{"compound": "CH3O* on Mo(110) at an acac precoverage of 2.3 nm⁻²", "system": "1.75 nm² cell, acac: acetylacetonate", "method": "rev-vdW-DF2", "remark": "this method missed its lab check on clean surfaces; the layer has a lower arrangement that the search missed", "formation energy (against CH4(g), H2O(g) and H2(g)) [eV]": -0.33}
{"compound": "interstitial O near the interface of SiO2 on the polar faces of 4H-SiC", "system": "5.0 Å into the amorphous SiO2 from interface 2, the C face, (000-1), of 4H-SiC against SiO2, bonded to 2 Si at charge 0, bonded to 2 Si at charge -2, Fermi level at the VBM of 4H-SiC, against O2 molecules", "method": "r2SCAN meta-GGA", "remark": "one site in one model; not checked against measurements", "formation energy (charge 0) [eV]": 1.37}
{"compound": "Si on Ga's site near the interface of amorphous SiO2 on amorphous InGaZnO4", "system": "3.0 Å into the amorphous InGaZnO4 from interface 2, at a site bonded to 4 O, Fermi level at the VBM of amorphous InGaZnO4, against Si and α-Ga", "method": "HISS", "remark": "one site in one model; a hybrid's energy for a metal is a doubtful reference; not checked against measurements", "formation energy (charge +1) [eV]": -6.00}
{"compound": "O vacancy near the interface of the (001) face of monoclinic ZrO2 on amorphous SiO2", "system": "4.6 Å into the amorphous SiO2 from interface 2, at a site bonded to 2 Si, Fermi level at the VBM of monoclinic ZrO2, against O2 molecules", "method": "HSE06 hybrid DFT", "remark": "one site in one model; not converged with the cell's size; not checked against measurements", "formation energy (charge +2) [eV]": 1.21}